[rev-vdW-DF2] bare Ni(111), ordered monolayer of the amine C6H7N (R-NH2 → RNH2*, R = phenyl), 3.21 molecules per nm², 1 per cell (remark: this kind of calculation missed its lab check): monolayer thickness (from the uncoated surface's top atom to the molecules', not counting H) = 5.0 Å
[PBEsol (partly with r2SCAN force constants) + T-matrix and Boltzmann transport] bixbyite In2O3 (Ia-3), Cr on In's site, C2-symmetric In site, neutral, 3 unpaired electrons, 1e20 defects/cm³ (remark: the same calculation in r2SCAN missed its lab check; leaves out scattering by the defect's spin or reorientation; sensitive to a small gap between the defect's levels): lattice thermal conductivity at 300 K (with only the defect's mass change) = 12.5 W/(m K), lattice thermal conductivity at 300 K (with only the defect's force-constant change) = 12.5 W/(m K)
[r2SCAN+rVV10] Q³ α-cristobalite SiO2(101) surface (4.9 SiOH nm⁻²), loss peak (mostly the antisymmetric C-H stretch of CH3 bonded to Si) in the infrared difference spectrum (after less before, reacting groups only, field normal to the surface, 20 cm-1 line width) of the step O-SiMe3* + GaMe3 → O-GaMe2* + SiMe4 (earlier: SiMe3(NMe2) binds at O-H and loses NMe2 as HNMe2), 1.6 nm² surface cell (remark: such values missed their lab check in r2SCAN+rVV10; the product may have lower forms): harmonic wavenumber = 3095 cm-1
[DFT (PBEsol)] Mo/C/Mo sandwich with bcc (001) leads and an C coverage of 6.7 atoms/nm², lower layer first, close-packed rows parallel (remark: the same calculation in r2SCAN missed its lab check; an idealized interface): work of separation (at the weakest cut) = 4.83 J/m²
[ωB97M-V/SMD//B3LYP-D4] aqueous oxidation of the Si-Si bond of SiH-Si at a corner of a ten-atom cage cut from silicon and capped with H, as on a (111) face (a cluster model of silicon) by peracetic acid with HF, nonconcerted oxidation, 3 additional explicit H₂O, 1 M preformed etchant complex (remark: this method missed its lab check): Gibbs energy of the reactant complex relative to the separated reactants (25 °C) = 22.5 kJ/mol, Gibbs energy of the intermediate relative to the separated reactants (adduct, 25 °C) = 106.3 kJ/mol, Gibbs energy of the second transition state relative to the separated reactants (Si-O forms, Si-Si breaks, O-O breaks and H transfer, 25 °C) = 117.5 kJ/mol, Gibbs energy of the product complex relative to the separated reactants (25 °C) = -444.0 kJ/mol
[HSE06 on r2SCAN geometries] a-In–Ga–Zn–O with cation ratio In:Ga:Zn = 1:2:1, Zn atom (neighbours O at 1.86, 1.96, 1.97 and 2.11 Å; nearest metal Zn at 2.68 Å; 3.55 Å from the defect) at interstitial H (charge +1; as a hydroxyl; nearest metals Ga at 2.3 Å, In at 2.6 Å, Ga at 2.8 Å, Ga at 2.8 Å and Ga at 2.9 Å) (remark: such values missed their lab check; a learned potential made the glass): quadrupole coupling C_Q of ⁶⁷Zn = -29.9 MHz, field-gradient asymmetry η = 0.67
[r2SCAN+rVV10] Ru(0001), with a quarter layer of O in hcp hollows (2×2), N atom (bonded to H, C and Si; donating an H bond to O; one of 2 alike) of intact adsorbed SiH2(NHtBu)2, coverage 0.57 per nm² (remark: at best metastable, as a reacted form is lower): bond length N-H = 1.01 Å, bond length N-C = 1.48 Å, bond length N-Si = 1.69 Å, hydrogen-bond length from H to its acceptor (donated to O) = 1.98 Å, height above the adsorbate-free surface's top heavy atom = 2.2 Å
[DD-r2SCAN] monoclinic HfO2 (P21/c, #14), H-O pair (H_i–O_i), spin state with total moment 1 μB for defect charge 0 and 0 μB for defect charge -1 (remark: one charge is never the lowest (negative U); such values missed their lab check): emission width at 0 K (electron capture at charge 0) = 0.64 eV
[transition-state theory with Eckart tunneling on CCSD(T)//ωB97X-D3(BJ)] gas-phase formation of Ta(OH)3F2 and HF from Ta(OH)2F3 and H2O by protonolysis (remark: the same calculation in ωB97M-V missed its lab check on rates; its basis overbinds saddles with such heavy atoms, so the barrier is probably too low): log10 of the rate constant in cm³ molecule⁻¹ s⁻¹ (100 °C, high-pressure limit) = -15.2, log10 of the rate constant in cm³ molecule⁻¹ s⁻¹ (200 °C, high-pressure limit) = -14.6, log10 of the rate constant in cm³ molecule⁻¹ s⁻¹ (300 °C, high-pressure limit) = -14.2, log10 of the rate constant in cm³ molecule⁻¹ s⁻¹ (400 °C, high-pressure limit) = -13.9
[DD-r2SCAN] anatase TiO2 (I41/amd), vacancy of Ti, net spin 2 μB at charge 0 and 1 μB at charge -1, in a metastable form at charge 0 (remark: one charge is never the lowest (negative U)): transition level above valence band (0/-1) = 1.35 eV, transition level below conduction band (0/-1) = 2.62 eV
[r2SCAN+rVV10] non-crystalline ZnSnO3, reaction Zn-O + H2O → Zn-OH + H-O of one molecule with one Zn-O bond, at one 2.06 Å bond picked as typical, with the attacked Zn bonded to 4 O, and the leaving O to 3 Zn and 1 Sn at angles of 86°, 109° and 118° to the bond, at the transition state (remark: a learned potential made the glass; other bonds change too): imaginary wavenumber with the rest of the glass held still = 112 cm-1, distance from the attacked Zn to the leaving O = 2.71 Å, distance from the attacked Zn to the molecule's O = 2.79 Å, distance from the molecule's O to the transferred H = 0.98 Å, distance from the leaving O to the transferred H = 1.98 Å
[hybrid DFT (HSE06)] 4H-SiC, substitutional Au impurity at the Si site (Au_Si), 4H polytype, charge +1, spin 1, on the hexagonal site of Si, about Cs symmetry, nucleus: C with 4 Si at 1.88 to 1.89 Å, 6.38 Å from the atom with the most spin, mean of 3 alike (remark: the ground state is unsure): principal ¹³C hyperfine value (smallest in size) = 4.82 MHz, principal ¹³C hyperfine value (middle in size) = 4.92 MHz, principal ¹³C hyperfine value (largest in size) = 10.8 MHz, core-polarization part of the isotropic ¹³C hyperfine coupling = -1.99 MHz
[LAK on r2SCAN geometries] underdense amorphous InGaZnO4 of density 5.53 g/cm³, Ga atom (bonded to 4 O; 3.13 Å from the defect) at an O vacancy holding two H (charge 0; as two H on metals; the missing O was bonded to 3 In and 1 Ga; nearest metals Ga at 1.9 Å, In at 2.3 Å, In at 2.4 Å, In at 2.8 Å and Zn at 3.3 Å) (remark: such values missed their lab check; a learned potential made the glass; includes a lasting rearrangement of the glass): quadrupole coupling C_Q of ⁷¹Ga = -14.1 MHz
[DFT (r2SCAN)] P_Si at the coincidence interface of tetragonal MoSi2(110) with TiN(001), one impurity atom per 1.06 nm², near-coincidence match of 6:12 surface cells, in-plane rotation 1.7°, misfit accommodated by straining TiN 2.7% and -3.8% (remark: not checked against measurements; an idealized interface, with no sites tried inside the TiN): free-surface segregation energy from a substitutional site in bulk MoSi2 (negative if bound) (solute on the MoSi2 fracture surface) = -0.39 eV
[PBEsol ΔSCF on r2SCAN geometries] cubic AlAs, substitutional Sn impurity at the Al site (Sn_Al), charge +1, atom: Al with 4 As at 2.45 to 2.47 Å, 4.1 Å from the defect (remark: such values missed their lab check, which had only other elements; one k-point can split like atoms by about 0.3 eV): core-level Al 2p binding-energy shift (relative to the perfect crystal) = 0.30 eV
[r2SCAN ΔSCF] a-In–Ga–Zn–O with cation ratio In:Ga:Zn = 1:3:6, O atom (neighbours Ga at 1.86 Å (which has 4 O), Ga at 1.88 Å (4 O), Zn at 2.02 Å (4 O), Zn at 2.18 Å (4 O); H at 2.25 Å; 2.25 Å from the defect) at interstitial H (charge -1; as H on metal; nearest metals Zn at 1.7 Å, Ga at 1.9 Å, Zn at 2.1 Å, Ga at 2.4 Å and Zn at 2.9 Å) (remark: not checked against measurements; a learned potential made the glass; usually not the lowest form at this charge; without the cell's charged background, about 0.2 eV higher per unit of positive charge): core-level O 1s binding-energy shift (relative to its element's mean in the defect-free film) = 0.71 eV